Calculated properties

Formula  Space group  System  Method  Remark  Direction-averaged hole mass m_h (harmonic mean) [m_e]
Sn3PO4F3  R3  +1% biaxial strain in the (0001) plane, other dimensions held  DFT-PBE  doubtful  4.423